First-principles data

Calculations on a carbon substitutional on oxygen in ordered Hf₀.₅Zr₀.₅O₂ (Pc) (polar orthorhombic phase, Hf and Zr in alternate (001) planes, charge -2, on the O site with 2 Hf at 2.12 to 2.24 Å and 2 Zr at 2.15 to 2.26 Å) with r2SCAN (remark: such values missed their lab check, which had only other elements) yield a zirconium 3d initial-state core-level shift (CLS) in binding energy with respect to the pristine crystal, for the one atom with the lower value among 2 inequivalent types 2.1 Å from the center of the defect of -1.22 eV, an initial-state chemical shift of the zirconium 3d binding energy, referenced to the perfect lattice, for the atom with the higher value of 2 distinct kinds lying 2.1 Å from the centre of the defect of -1.06 eV and a Zr 3d binding energy shift relative to defect-free bulk in the initial-state approximation (single atom 4.5 Å from the defect centre) of -0.42 eV. With B2GP-PLYP-D3(BJ)//ωB97X-D3(BJ), we obtain for Cl atom loss from gaseous C₂HCl₃ to form CHClCCl (parent molecule: trichloroethylene) (remark: not checked against measurements) a bond strength (BDE, 0 K) of 3.76 eV. With r²SCAN+rVV10, we obtain for an adsorbed Mn monomer on Si(100)-(2×1) with one Cl at each end of every surface dimer (remark: may depend on the cell and k-mesh) a nearest Si neighbor distance in the transition-state geometry of the most favorable hop of 2.31 Å, an adatom height at the transition state of the easiest hop, relative to the clean surface's outermost atom of -1.94 Å and a size of the adatom's Hirshfeld spin moment at the activated state of the easiest hop of 3.79 μB. Calculations on dissociative electron attachment to gas-phase ZrH₃Cl yielding ZrH₃⁻ + Cl with B2GP-PLYP-D3(BJ)//ωB97X-D3(BJ) (remark: not checked against measurements; a ground state's spin is unsure) yield a thermochemical threshold E_th(0 K) of 4.68 eV. Calculations on the N_O defect in a-In-Ga-Zn-O with a cation ratio of In:Ga:Zn = 1:2:1 (at an O site originally bonded to Zn at 1.87 Å, Zn at 1.91 Å, In at 1.99 Å, Fermi level at the conduction band minimum, against ½N2 and ½O2) with HSE06 (remark: a learned potential made the glass; not checked against measurements, and a related check on crystals missed; one site in one model) yield an E_f (q = -1) of 3.50 eV. Calculations on interstitial O in amorphous Ga-Zn oxide (Ga:Zn = 1:1) (at a site where it rests at charge 0 as a peroxide ion, with O bonded to Zn at 1.96 Å, Zn at 1.98 Å, and O bonded to Ga at 1.91 Å, Zn at 2.17 Å, Fermi level at the conduction band minimum, against ½O2) with HISS (remark: a learned potential made the glass; not checked against measurements, and a related check on crystals missed; a single hole may be bound too weakly; one site in one model) yield an E_f (q = -1) of -0.36 eV. With r2SCAN, we obtain for an O atom (bonded to 2 Ga and 1 Zn; to 1 Ga and 2 Zn without the defect; 3.24 Å from the defect) at an O vacancy (charge +2; the missing O was bonded to 2 In and 2 Zn; nearest metals Zn at 2.0 Å, In at 2.4 Å, In at 2.4 Å, Zn at 3.0 Å and Ga at 3.4 Å) in amorphous InGaZnO_x (In/Ga/Zn molar ratio 1/1/2) (remark: such values missed their lab check; a learned potential made the glass; includes a lasting rearrangement of the glass) a ¹⁷O quadrupolar coupling constant C_Q of 4.51 MHz and a η_Q of 0.68. With RPBE//rev-vdW-DF2, we obtain for SiHBr₃(ads) → SiBr₃(ads) + H(ads) on Si-terminated NbSi₂(101̄2) (remark: not checked against measurements) a surface reaction energy ΔE, each adsorbate in its own cell of -0.81 eV. Calculations on H at a subsurface interstitial site of Si-terminated PtSi(011) (axes b < a < c, 1.3 H atoms/nm², most stable site 2.37 to 4.73 Å deep) with r²SCAN+rVV10 on rescaled rev-vdW-DF2 geometries (remark: the same calculation in rev-vdW-DF2 missed its lab check on pure metals; reference state: run without spin, though it may be magnetic) yield an energy relative to adsorbed H of 2.23 eV. With PBE0-D3(BJ), we obtain for the gas-phase reaction Mo(OtBu)4 → Mo(OtBu)3 + OtBu (remark: not checked against measurements; a ground state's spin is unsure) a bond strength as the dissociation enthalpy at T = 298 K of 298.5 kJ mol⁻¹ and a reaction entropy at 298 K and 1 bar of 203 J/(mol K). Calculations on gaseous CBr2I (name: dibromoiodomethyl radical) with PBE0-D3(BJ)//ωB97X-D3(BJ) yield an IE_ad of 7.69 eV. With PBE0-D3(BJ) on r²SCAN+rVV10 geometries, we obtain for the reaction Si-O + HF → Si-F + H-O of one molecule with one Si-O bond in Si₃₂P₄O₇₄ model of phosphosilicate glass with one phosphorus atom per eight silicon atoms (at one 1.63 Å bond picked for a low product, with the attacked Si bonded to 4 O, and the leaving O to 2 Si at an angle of 156° to the bond) (remark: the same calculation in r2SCAN+rVV10 missed its lab check on reaction energies; the glass is a bond-switching model) a ΔE_rxn (vs. free molecule + empty glass, negative = favourable) of -0.85 eV. Calculations on an inhibitor layer of (dimethylamino)trimethylsilane (bound by SiMe3(NMe2) → SiC3H9* + C2H6N*) on Ru(0001) + (2×2)-O_hcp at θ = 1/4 (1.76 nm² cell, 0.6 molecules per nm²) with r²SCAN+rVV10 yield a van der Waals footprint of the molecules as a fraction of the surface area of 0.31, a largest opening diameter of 8.5 Å and a ⟨z_top⟩ of the adsorbed molecules relative to the surface of 3.5 Å. Calculations on the reaction HF(g) → HF(surface, split or whole) on HF-adsorbed a-Al₂O₃ (14.4 HF/nm², initially bare surface) (1.11 nm² cell) with rev-vdW-DF2//r²SCAN+rVV10 (remark: not checked against measurements; a rebuilt layer, which a real surface needn't reach; one patch of a glass that a learned potential made; the slab may be too thin) yield a mean reaction energy between zero coverage and this coverage of -1.33 eV and a coverage-averaged reaction energy, 9.9 nm⁻² → this coverage of -1.08 eV. With optB88-vdW on rev-vdW-DF2 geometries, we obtain for an ordered monolayer of the phosphonic acid C11H23O3P (R-PO(OH)2 → RPO3H* + ½ H2, R = undec-10-enyl) on clean Cu(111) (4.55 molecules per nm², 1 per cell) (remark: not checked against measurements) a monolayer formation energy per molecule from the uncoated substrate and the vapor (negative values favorable) of -2.63 eV. Calculations on O vacancy near the amorphous HfO₂/amorphous InGaZn₄O₇ interface (2.0 Å into the amorphous InGaZn4O7 from interface 2, at a site bonded to 1 Ga + 1 In + 2 Zn) with TASK (remark: one site in one model; shallow levels aren't counted; the defect moves or rebonds away from this site; includes a wider rearrangement of the stack; a lower structure may be missing) yield an equilibrium charge state for E_F = E_VBM of a-InGaZn₄O₇ of 2 e and a q(E_F = E_CBM), a-InGaZn₄O₇ of 0.00 e. Calculations on one NH3 molecule in low-density non-crystalline SiO₂ (at one cell's lowest site, centred 2.45 Å from the nearest atom of the undisturbed glass, closest contact N to Si 2.00 Å) with PBE0-D3(BJ) on r²SCAN+rVV10 geometries (remark: not checked against measurements; the glass is a bond-switching model) yield a solution energy E_sol (gas-phase reference, negative = bound) of -0.98 eV. With r²SCAN+rVV10, we obtain for layered hexagonal (held flat) AlN with Sc on 25% of the cation sites (clamped to the wurtzite phase's (0001) plane at -1% biaxial strain, one quasi-random Al36Sc12N48 cell) (remark: not checked against measurements) a lattice parameter a of 3.188 Å and a c lattice parameter of 4.513 Å. Calculations on the (100) surface of ZrN (Fm-3m) (16.1 Å slab, relaxed in the 1×1 cell, cut between atomic planes 2.29 Å apart, with Zr and N outermost on both sides, for the Zr atom 2.36 Å below the outermost atom) with r2SCAN yield a z − z_bulk (z along the outward surface normal) of -0.03 Å, an in-plane displacement from the bulk position of 0.00 Å, a QTAIM atomic charge of 1.88 e and a d_min(Zr-N) of 2.293 Å. With r²SCAN+rVV10, we obtain for 3.12 cat.% La + 3.12 cat.% Gd co-doped tetragonal ZrO₂ (P42/nmc) with compensating O vacancies on 1.56% of O sites (stress-free, one quasi-random Zr30LaGdO63 cell) (remark: not checked against measurements) a mean optical dielectric constant of 5.05. With ωB97M-V//ωB97X-D3(BJ), we obtain for the gas-phase dissociation SbH2(tBu)⁺ → SbH2 + tBu⁺ (remark: not checked against measurements) a 0 K dissociation energy of 0.47 eV. Calculations on an isolated system of two neutral yttrium atoms (lowest electronic state found) with scalar-relativistic r²SCAN yield an energy gap between the two lowest electronic configurations found at 2.6 Å of 0.13 eV. Calculations on the etch step *Hf + *OH + HF(g) + H2O(g) → *Hf-F + H2O(g) + H2O(g) (HF turning OH into H2O, with H2O as the proton's relay) on hydroxylated monoclinic HfO₂(1̄11) slab with surface densities of 2.3 terminal OH, 2.3 bridging OH and 2.3 H₂O per nm² (1.31 nm² cell) with rev-vdW-DF2//r²SCAN+rVV10 (remark: not checked against measurements) yield a total adsorption energy of both molecules before reaction, negative if bound of -1.58 eV, a reaction energy ΔE = E(separated products) − E(separated reactants) of -0.29 eV, a minimum ΔE_rxn over the sites sampled (separated reactants → separated products) of -0.46 eV and a final-state energy before desorption, relative to the separated reactants of -2.01 eV. Calculations on the reaction Pt(CH2CHCH2)2(g) + H2(g) → Pt(s) + 2 CH3CHCH2(g) with rev-vdW-DF2 (remark: this method missed its lab check, putting depositions too far uphill) yield a reaction energy without zero-point or thermal corrections of -1.93 eV, a ΔG_rxn (200 °C, each gas at 1 bar) of -2.06 eV, a ΔG_rxn (300 °C, each gas at 1 bar) of -2.12 eV and a ΔG_rxn (400 °C, each gas at 1 bar) of -2.18 eV.